Simulation summary

Formula; Symmetry; System; Theory; Result
ScTa2O2N3; No. 63; -; DFT-HSE06; calculated minimum direct band gap 2.62 eV
Bi2Ga2Te5; P-3m1; -; r2SCAN+D4; "density ρ 6.61 g/cc; signed distance to the hull of all other phases (positive above) 21 meV per atom"
Li5Ni2CrO4F4; No. 12; -; r2SCAN+U; formation energy -2.5 eV/atom
RbTa(BO3)2; No. 148; -; DD-r2SCANH with spin-orbit coupling; calculated electronic band gap 6.3 eV
AuScSe2; No. 166; -; DFT-HSE06; calculated electronic band gap 1.5 eV
ZnHf(BO3)2; R-3; -; DD-RSH-CAM with spin-orbit coupling; calculated difference between the lowest direct and fundamental band gaps (E_dir − E_g) in DD-RSH-CAM 0.12 eV
Rb3BaSbTe; No. 187; element: Ba; r2SCAN+rVV10, harmonic; "lowest Γ-point optical phonon frequency (r2SCAN, negative if imaginary) 38 1/cm; highest Γ-point phonon frequency without LO-TO splitting (r2SCAN) 115 1/cm; lowest r2SCAN phonon frequency at zone-boundary points q = G/2 (negative if imaginary) 14 1/cm; r2SCAN most negative phonon frequency (0 if no imaginary modes) 0 1/cm; phonon cutoff frequency from r2SCAN 133 1/cm; mode-averaged phonon frequency ω_avg from the r2SCAN meta-GGA 70 1/cm"
PtGa2Te4; I4/m; -; DFT-r2SCAN; ε_inf 11.84